Relaxed structures from a DFT study of anatase TiO2 with 2 Zn for Ti and 4 Sb for Ti in 12 formula units; lowest arrangement found, stress-free

They can include metastable forms, forms that only their symmetry keeps from distorting, and reference structures, such as a clean host or a free molecule. Many lattices were held, and may come from another functional. Learned potentials proposed many of the starting structures, and made any amorphous part.

A crystal, started in the anatase structure (24 O, 4 Sb, 6 Ti and 2 Zn atoms), loosely relaxed in PBEsol with the lattice free:
36
Lattice="7.7116 0.0003 -0.0067 1.9239 5.7787 4.9041 1.9235 -5.7845 4.9113" pbc="T T T"
O 3.901 0.014 2.029
O 7.669 0.018 2.043
Sb 3.843 -1.981 2.413
Sb 7.724 -1.913 2.443
Ti 7.693 1.986 2.485
Ti 3.866 2.059 2.509
O 5.782 -1.987 2.842
O 1.933 -1.868 2.834
O 1.932 1.914 2.899
O 5.781 1.951 2.865
O 3.945 -1.982 4.389
O 7.622 -1.948 4.413
O 7.715 1.888 4.45
O 3.856 1.953 4.441
Ti 5.787 1.753 4.828
Ti 1.923 1.911 4.822
Sb 5.775 -5.752 4.92
Zn 1.938 -1.936 4.937
Ti 5.776 -1.923 4.939
Ti 2.033 -5.657 4.972
O 5.759 -0.02 5.139
O 5.814 3.857 5.292
O 9.663 -3.903 5.438
O 5.781 -3.849 5.387
O 9.665 0.076 5.399
O 9.624 3.81 5.36
O 5.75 1.921 6.785
O 5.77 -1.976 6.88
O 9.67 1.929 6.918
O 9.646 -1.957 7.07
Zn 5.74 -0.005 7.334
Sb 9.683 -0.022 7.381
O 7.728 0.026 7.83
O 3.845 0.007 7.915
O 9.66 0.037 9.433
O 5.768 -0.014 9.547

A crystal, started in the anatase structure (Ti3ZnSb2O12), loosely relaxed in PBEsol with the lattice free:
{"group": "P-1", "cell": {"a": 7.74, "b": 7.801, "c": 7.807, "alpha": 94.52, "beta": 104.61, "gamma": 104.57}, "sites": [["O", "2i", 0.0761, 0.5742, 0.7323], ["O", "2i", 0.0854, 0.9176, 0.4276], ["O", "2i", 0.0892, 0.2621, 0.0909], ["O", "2i", 0.212, 0.0145, 0.8362], ["O", "2i", 0.2138, 0.6804, 0.1811], ["O", "2i", 0.2172, 0.3345, 0.507], ["O", "2i", 0.2862, 0.3337, 0.8251], ["O", "2i", 0.2957, 0.0141, 0.1848], ["O", "2i", 0.2964, 0.6656, 0.503], ["O", "2i", 0.4151, 0.7378, 0.9084], ["O", "2i", 0.4154, 0.0793, 0.5819], ["O", "2i", 0.4212, 0.4223, 0.2477], ["Sb", "2i", 0.1923, 0.4657, 0.2957], ["Sb", "2i", 0.3138, 0.2125, 0.0421], ["Ti", "2i", 0.1876, 0.1168, 0.6183], ["Ti", "2i", 0.2964, 0.5431, 0.7126], ["Ti", "2i", 0.3151, 0.8875, 0.3754], ["Zn", "2i", 0.1917, 0.795, 0.9612]]}

A crystal, started in the anatase structure (Ti3ZnSb2O12), loosely relaxed in PBEsol with the lattice free:
{"group": "P-1", "cell": {"a": 7.703, "b": 7.819, "c": 7.822, "alpha": 95.17, "beta": 104.16, "gamma": 104.11}, "sites": [["O", "2i", 0.075, 0.236, 0.0744], ["O", "2i", 0.0865, 0.9268, 0.4178], ["O", "2i", 0.0911, 0.5941, 0.7666], ["O", "2i", 0.2095, 0.335, 0.5175], ["O", "2i", 0.2126, 0.686, 0.1756], ["O", "2i", 0.2143, 0.0089, 0.8362], ["O", "2i", 0.2909, 0.3309, 0.8325], ["O", "2i", 0.2956, 0.6829, 0.5102], ["O", "2i", 0.2967, 0.0002, 0.169], ["O", "2i", 0.4144, 0.7503, 0.9208], ["O", "2i", 0.4152, 0.0808, 0.5804], ["O", "2i", 0.4157, 0.412, 0.244], ["Sb", "2i", 0.3084, 0.5463, 0.7091], ["Sb", "2i", 0.3106, 0.207, 0.0428], ["Ti", "2i", 0.1767, 0.7875, 0.9736], ["Ti", "2i", 0.1847, 0.1176, 0.617], ["Ti", "2i", 0.3176, 0.8752, 0.3828], ["Zn", "2i", 0.1843, 0.4641, 0.2959]]}

A crystal, started in the anatase structure (Ti3ZnSb2O12), loosely relaxed in PBEsol with the lattice free:
{"group": "P-1", "cell": {"a": 7.715, "b": 7.821, "c": 7.841, "alpha": 95.26, "beta": 104.26, "gamma": 104.29}, "sites": [["O", "2i", 0.076, 0.2645, 0.0889], ["O", "2i", 0.0819, 0.5732, 0.7537], ["O", "2i", 0.0855, 0.9243, 0.4138], ["O", "2i", 0.2012, 0.9787, 0.8179], ["O", "2i", 0.2025, 0.3311, 0.4978], ["O", "2i", 0.2168, 0.6775, 0.1753], ["O", "2i", 0.287, 0.6665, 0.4983], ["O", "2i", 0.2871, 0.3149, 0.818], ["O", "2i", 0.29, 0.9911, 0.1618], ["O", "2i", 0.3989, 0.7331, 0.9079], ["O", "2i", 0.4154, 0.0779, 0.5801], ["O", "2i", 0.4197, 0.4208, 0.2584], ["Sb", "2i", 0.1897, 0.4634, 0.2907], ["Sb", "2i", 0.3113, 0.5308, 0.7085], ["Ti", "2i", 0.1835, 0.1006, 0.6337], ["Ti", "2i", 0.1906, 0.7946, 0.961], ["Ti", "2i", 0.3154, 0.8953, 0.3685], ["Zn", "2i", 0.3132, 0.2088, 0.0413]]}

A crystal, started in the anatase structure (24 O, 4 Sb, 6 Ti and 2 Zn atoms), loosely relaxed in PBEsol with the lattice free:
36
Lattice="7.6905 -0.0028 0.005 1.9236 5.7935 4.9252 1.9278 -5.7855 4.9138" pbc="T T T"
O 3.863 0.016 1.985
O 7.69 -0.007 1.982
Sb 7.696 -1.96 2.42
Sb 3.864 -1.911 2.446
Ti 3.823 1.951 2.504
Zn 7.697 1.991 2.503
O 5.779 -1.96 2.813
O 1.934 -1.892 2.85
O 2.011 1.917 2.98
O 5.706 1.904 2.982
O 3.769 -1.872 4.415
O 7.784 -1.9 4.395
O 3.829 1.877 4.556
O 7.719 1.937 4.651
Sb 1.93 -5.721 4.901
Ti 5.785 -5.611 4.917
Zn 5.784 -1.936 4.922
Ti 9.581 1.825 4.872
Sb 5.778 1.89 4.945
Ti 9.614 -1.943 4.971
O 9.621 -3.806 5.255
O 9.653 3.848 5.323
O 5.79 -3.879 5.429
O 9.603 0.015 5.376
O 5.749 3.887 5.361
O 5.79 -0.012 5.48
O 9.601 -1.843 6.903
O 9.659 1.909 6.918
O 5.747 1.926 6.975
O 5.807 -1.943 7.146
Ti 9.582 -0.057 7.338
Ti 5.836 -0.169 7.392
O 3.852 -0.042 7.841
O 7.716 0.02 7.858
O 9.601 0.022 9.391
O 5.807 0.058 9.408

A crystal, started in the anatase structure (Ti3ZnSb2O12), relaxed in PBEsol with the lattice free:
{"group": "Cc", "cell": {"a": 10.568, "b": 11.538, "c": 7.721, "beta": 111.43}, "sites": [["O", "4a", 0.113, 0.0057, 0.4716], ["O", "4a", 0.1205, 0.3359, 0.4733], ["O", "4a", 0.1208, 0.3405, 0.9771], ["O", "4a", 0.2143, 0.4983, 0.772], ["O", "4a", 0.2178, 0.1655, 0.762], ["O", "4a", 0.219, 0.1632, 0.2859], ["O", "4a", 0.3726, 0.4995, 0.1012], ["O", "4a", 0.3761, 0.1651, 0.6027], ["O", "4a", 0.3785, 0.1665, 0.1042], ["O", "4a", 0.4507, 0.3366, 0.3914], ["O", "4a", 0.4604, 0.3345, 0.8938], ["O", "4a", 0.4643, 0.0005, 0.8969], ["Sb", "4a", 0.4178, 0.1677, 0.8754], ["Sb", "4a", 0.4196, 0.169, 0.373], ["Ti", "4a", 0.164, 0.1577, 0.4959], ["Ti", "4a", 0.1773, 0.4996, 0.0037], ["Ti", "4a", 0.4151, 0.4962, 0.3725], ["Zn", "4a", 0.1659, 0.164, 0.9987]]}

A crystal, started in the anatase structure (Ti3ZnSb2O12), relaxed in r2SCAN+rVV10 with the lattice free:
{"group": "Cc", "cell": {"a": 10.512, "b": 11.523, "c": 7.701, "beta": 111.51}, "sites": [["O", "4a", 0.1186, 0.1632, 0.7152], ["O", "4a", 0.1196, 0.1663, 0.2374], ["O", "4a", 0.1241, 0.4977, 0.2286], ["O", "4a", 0.2165, 0.3402, 0.022], ["O", "4a", 0.2166, 0.3358, 0.5275], ["O", "4a", 0.2229, 0.0053, 0.5275], ["O", "4a", 0.3759, 0.4995, 0.6046], ["O", "4a", 0.3779, 0.166, 0.6073], ["O", "4a", 0.389, 0.1643, 0.1092], ["O", "4a", 0.455, 0.3336, 0.394], ["O", "4a", 0.4588, 0.3354, 0.8961], ["O", "4a", 0.4639, 0.0008, 0.3983], ["Sb", "4a", 0.4178, 0.3315, 0.1271], ["Sb", "4a", 0.4195, 0.3324, 0.6247], ["Ti", "4a", 0.1605, 0.4993, 0.9966], ["Ti", "4a", 0.1733, 0.1581, 0.5044], ["Ti", "4a", 0.4212, 0.0044, 0.1268], ["Zn", "4a", 0.1711, 0.1647, 0.0015]]}

A crystal, started in the anatase structure (Ti3ZnSb2O12), relaxed in LDA with the lattice free:
{"group": "Cc", "cell": {"a": 10.477, "b": 11.435, "c": 7.653, "beta": 111.43}, "sites": [["O", "4a", 0.1188, 0.1632, 0.7151], ["O", "4a", 0.1203, 0.1655, 0.2377], ["O", "4a", 0.1232, 0.4981, 0.2281], ["O", "4a", 0.2157, 0.3401, 0.0223], ["O", "4a", 0.2165, 0.3356, 0.5268], ["O", "4a", 0.2236, 0.0051, 0.5281], ["O", "4a", 0.3728, 0.4996, 0.6031], ["O", "4a", 0.3773, 0.1652, 0.6068], ["O", "4a", 0.3865, 0.1634, 0.1083], ["O", "4a", 0.4587, 0.3337, 0.3958], ["O", "4a", 0.4614, 0.335, 0.8974], ["O", "4a", 0.4638, 0.0006, 0.3984], ["Sb", "4a", 0.4176, 0.331, 0.127], ["Sb", "4a", 0.4198, 0.3323, 0.6247], ["Ti", "4a", 0.1595, 0.4995, 0.9961], ["Ti", "4a", 0.1735, 0.158, 0.5044], ["Ti", "4a", 0.4217, 0.0036, 0.1273], ["Zn", "4a", 0.1714, 0.1641, 0.0013]]}
